Simulation summary

Calculations on Au4RhBa8 (R-3m) with r2SCAN+SOC yield an electronic DOS in a window of about ±0.4 eV centered on the Fermi energy of 0.719 states/eV per atom.

With r2SCAN, we obtain for the point defect Vac_Bi^{0} in Bi2Mn2Ra (I4/mmm) (supercell size: 25 atoms) an electronic DOS in a window of about ±0.4 eV centered on the Fermi energy of 0.202 states/eV per atom and a largest local spin magnetic moment μ_spin of 4.121 μ_B.

Calculations on Al4Pt2Co (R-3m) with r2SCAN yield an electronic DOS in a window of about ±0.4 eV centered on the Fermi energy of 0.208 states/eV per atom.

With r2SCAN, we obtain for a neutral Ga-on-Fe antisite in FeInGaO4 (Imma) (28-atom cell) an electronic DOS in a window of about ±0.4 eV centered on the Fermi energy of 0.140 states/eV per atom, a spin polarization near E_F of -71.18 %, a total magnetization of the cell of 11.79 μ_B and a largest local spin magnetic moment μ_spin of 3.531 μ_B.

With HSE12s, we obtain for NiCu6 (P-1) an electronic DOS in a window of about ±0.4 eV centered on the Fermi energy of 0.264 states/eV per atom.

Calculations on the point defect Ag_Cu in GaCu2Pt5 (Pbam) (1 out of 8) with HSE12s yield an electronic DOS in a window of about ±0.4 eV centered on the Fermi energy of 0.394 states/eV per atom.

With optB88-vdW, we obtain for a neutral Zr vacancy (site 1 of 2) in HfZr2TaSe8 (P2/m) (24-atom cell) an electronic DOS in a window of about ±0.4 eV centered on the Fermi energy of 0.579 states/eV per atom.

Calculations on BiIn2Se4 (Imma) with PBEsol yield an electronic DOS in a window of about ±0.4 eV centered on the Fermi energy of 0.258 states/eV per atom.

Calculations on AuNi4Ho (F-43m) with PBEsol (remark: doubtful) yield an electronic DOS in a window of about ±0.4 eV centered on the Fermi energy of 1.791 states/eV per atom and a spin polarization near E_F of -48.08 %.

Calculations on Sn substituting for Ge (6-fold site) in Ta10Ge7 (P-31m) (1 in 14) with HSE06 yield an electronic DOS in a window of about ±0.4 eV centered on the Fermi energy of 0.392 states/eV per atom.

Calculations on Mg7CdRh4 (C2/m) (close pair) with PBEsol yield an electronic DOS in a window of about ±0.4 eV centered on the Fermi energy of 0.439 states/eV per atom and a pair association energy (negative favors association) of 0.018 eV.

Calculations on the point defect Vac_Ni^{0} in Ni4ScLa (F-43m) (supercell size: 24 atoms) with HSE06 yield an electronic DOS in a window of about ±0.4 eV centered on the Fermi energy of 0.407 states/eV per atom.

With PBEsol, we obtain for the point defect Ge_Sn (site 3 of 3) in Sn4AlAg3Ca2 (C222) (1 out of 12) an electronic DOS in a window of about ±0.4 eV centered on the Fermi energy of 0.225 states/eV per atom.

Calculations on Al3Cu2Ba (Cmcm) with PBEsol yield an electronic DOS in a window of about ±0.4 eV centered on the Fermi energy of 0.291 states/eV per atom.

With optPBE-vdW, we obtain for the point defect Rh_Y^{0} in Rh3Sc2Y (P4/mmm) (supercell size: 24 atoms) an electronic DOS in a window of about ±0.4 eV centered on the Fermi energy of 0.594 states/eV per atom.

Calculations on the point defect Zr_Hf (site 2 of 4) in Hf4S3Se4Te (P3m1) (x_Zr = 25%) with optPBE-vdW yield an electronic DOS in a window of about ±0.4 eV centered on the Fermi energy of 0.217 states/eV per atom.

With r2SCAN+rVV10, we obtain for the point defect Ni_i^{0} in Bi8Ni3Y4 (P-4m2) (supercell size: 30 atoms) an electronic DOS in a window of about ±0.4 eV centered on the Fermi energy of 0.541 states/eV per atom.

With BLYP, we obtain for the point defect Ir_Fe (6-fold site) in triiron tetraoxide (I41/amd) (1 out of 12) an electronic DOS in a window of about ±0.4 eV centered on the Fermi energy of 0.856 states/eV per atom, a spin polarization near E_F of -39.56 %, a total magnetization of the cell of 49.64 μ_B and a largest local spin magnetic moment μ_spin of 3.900 μ_B.

With r2SCAN, we obtain for Pd substituting for Fe in L10 NiFe (P4/mmm) (12.5% Pd) an electronic DOS in a window of about ±0.4 eV centered on the Fermi energy of 0.597 states/eV per atom, a spin polarization near E_F of -57.46 %, a total magnetization of the cell of 26.57 μ_B and a largest local spin magnetic moment μ_spin of 3.162 μ_B.

With vdW-DF, we obtain for B substituting for C (site 2 of 3) in Mo4C3Si (Pmm2) (16.7% B) an electronic DOS in a window of about ±0.4 eV centered on the Fermi energy of 0.448 states/eV per atom.

With HSE06, we obtain for a neutral Al interstitial in TiAl (P3m1) (40-atom cell) an electronic DOS in a window of about ±0.4 eV centered on the Fermi energy of 0.589 states/eV per atom.

With HSE06, we obtain for the point defect Ti_Zr^{0} (site 3 of 4) in ordered Zr1.25Ti0.75N (Pmm2) (supercell size: 36 atoms) an electronic DOS in a window of about ±0.4 eV centered on the Fermi energy of 0.391 states/eV per atom.

Calculations on Si8Ge5Sn3 (P1) with BEEF-vdW yield an electronic DOS in a window of about ±0.4 eV centered on the Fermi energy of 0.101 states/eV per atom.

With r2SCAN, we obtain for the point defect Cd_Ni in NiLaSrO4 (I4mm) (1 out of 5) an electronic DOS in a window of about ±0.4 eV centered on the Fermi energy of 0.102 states/eV per atom, a spin polarization near E_F of 95.71 %, a total magnetization of the cell of 3 μ_B and a largest local spin magnetic moment μ_spin of 0.788 μ_B.